Computed values

Calculations on Re on Ga's site in β-Ga2O3 [C2/m] (charge +3, spin 1/2, on the Ga site with 6 O at a mean 2.00 Å, about Cs symmetry) with r²SCAN on HSE06 geometries yield a combined contribution of all gallium atoms to the net spin magnetisation of 0.05 electrons, a combined contribution of all oxygen atoms to the net spin magnetisation of 0.22 electrons and a combined contribution of all rhenium atoms to the net spin magnetisation of 0.73 electrons.